Simulation summary

According to rev-vdW-DF2//r2SCAN+rVV10, the reaction Hf(NEtMe)4 → C12H31HfN4* + H* (by C-H scission; Hf(NEtMe)4 = tetrakis(ethylmethylamido)hafnium) at a full inhibitor layer of aniline (bound by aniline → C6H6N* + ½ H2; 1.9 per nm²), less one molecule per cell, on clean Ru(0001) (cell footprint 1.57 nm²) (remark: not checked against measurements) has a saddle-point energy relative to the isolated reactants of -1.80 eV, an activation barrier relative to the adsorbed state of 0.53 eV, a change in transition-state energy on inhibition, inhibited minus uninhibited, most favourable site on each surface of 0.90 eV and an energy of the adsorbed products relative to the separated reactants of -2.47 eV.

At the HSE06-D3(BJ)//r2SCAN+rVV10 level, the reaction O-[C3H9Si]* + Mo(NtBu)2(NMe2)2 → O-Mo(NtBu)2(NMe2)* + [C3H9Si]NMe2 (Mo(NtBu)2(NMe2)2 = bis(tert-butylimido)bis(dimethylamido)molybdenum) at a full inhibitor layer of (dimethylamino)trimethylsilane (bound by SiMe3(NMe2) + H* → SiC3H9* + C2H7N; 2.8 per nm²) on amorphous SiO<sub>2</sub> with 4.1×10¹⁴ OH/cm² (cell footprint 1.45 nm²) (remark: not checked against measurements; from a constrained structure, not a true saddle; one patch of a glass that a learned potential made; the slab has a lower form) shows a saddle-point energy relative to the isolated reactants of 1.88 eV and an activation barrier relative to the adsorbed state of 2.61 eV.